Co2NiSi5V [Imm2] was studied in SevenNet-0 (machine-learned potential), where its frequency of the lowest Γ-point optical mode (negative values denote imaginary frequencies) equals 76.00 cm-1.